Computed values

compound, space group, case, theory, remark, result
NbAs, I41md, "free-standing 1.13 nm thick (112) film, 10 atomic layers, unlike faces with the top one Nb-terminated, with 3.2 H atoms/nm² adsorbed in an ordered layer on the top face, 300 K, current along [1-10], by projection on atomic spheres", DFT-r2SCAN, "magnetic here, unlike the bulk, perhaps spuriously; functionals differ widely on its moments; very sensitive to the Fermi level", "fraction of the ballistic conductance carried by the adsorbed H atoms 0.1 %; G_layer/G_total (ballistic, layer 1 from the top, Nb) 30.4 %; G_layer/G_total (ballistic, layer 2 from the top, As) 2.1 %; G_layer/G_total (ballistic, layer 3 from the top, Nb) 11.9 %; G_layer/G_total (ballistic, layer 4 from the top, As) 1.2 %; G_layer/G_total (ballistic, layer 5 from the top, Nb) 9.2 %"
rhombohedral LaAlO3, -, "N-on-O substitution (N(O)), total magnetization (μB): 0 for q = +3, 1 for q = +2, metastable minimum for q = +2", DFT-r2SCAN, it has rearranged away from the named sites; one charge is never the lowest (negative U); one vibration describes it poorly; from an extrapolated curve; such values missed their lab check, "Huang–Rhys factor for lattice relaxation after the charge-state change +2 → +3, evaluated in charge state +3 27; Huang–Rhys factor for lattice relaxation after the charge-state change +3 → +2, evaluated in charge state +2 110"
(101) face of alpha-cristobalite SiO2 carrying 4.9 hydroxyls per square nanometre as single silanols, -, "C atom (in a molecule with no bond to the surface; bonded to 3 H and C; one of 6 alike) of intact adsorbed W(NtBu)2(NMe2)2, 0.61 nm⁻² coverage", r2SCAN ΔSCF on r2SCAN+rVV10 geometries, not checked against measurements, core-level C 1s binding-energy shift (relative to C bonded to 3 H and C in gaseous W(NtBu)2(NMe2)2) 0.28 eV; initial-state part of the C 1s shift (relative to C bonded to 3 H and C in gaseous W(NtBu)2(NMe2)2) 0.75 eV; final-state (screening) part of the C 1s shift (relative to C bonded to 3 H and C in gaseous W(NtBu)2(NMe2)2) -0.47 eV
the aqueous cleavage of the Si-O bond of Si(OSiH3)(CH3)2-OSiH3 (a cluster model of a low-k organosilicate) by HF with HCl, -, "3 further explicit waters, etchant at 1 mol/L, its parts already together, associative path", LC-ωPBE-D3(BJ)/SMD//B3LYP-D4, "this method missed its lab check; in ωB97M-V/SMD it lies below a neighboring minimum, so is no barrier from that side", "G_rel(TS2) at 25 °C (Si–O bond rupture, isolated reactants = 0) 74.2 kJ/mol"